crystal; case; functional; remark; shortest bond from adsorbate Al to surface N [Å]
AlMe2(OiPr) adsorbed on θ-TaN(0001), with a full layer of NH in the places of the next N; coverage 1.12 per nm², intact; vdW-DF2; an idealized termination; 2.07